crystal & method & remark & thermochemical threshold energy at 0 K [eV] \\
\hline
process SiClBrI(g) + e⁻ → SiClI(g) + Br⁺(g) + 2e⁻ & r2SCAN-D4//ωB97X-D3(BJ) & not checked against measurements & 14.34 \\